First-principles data

DFT-PBEsol gives AgAuCs2O2 (space group Amm2, No. 38) (2 + 2 superlattice) a directional harmonic mean hole mass ⟨1/mh*⟩⁻¹ of 0.559 mₑ.